Within rev-vdW-DF2, an isolated S adatom on the bare InP(110) surface (remark: not checked against measurements; probably depends on the cell's size) is found to have an adsorption energy relative to the free atom (negative = bound) of -3.354 eV.
Within CCSD(T)//ωB97X-D3(BJ), dissociative electron attachment to gas-phase TiF4(CO) producing TiF4⁻ and CO (remark: not checked against measurements) is found to have a 0 K thermochemical threshold energy of -1.50 eV.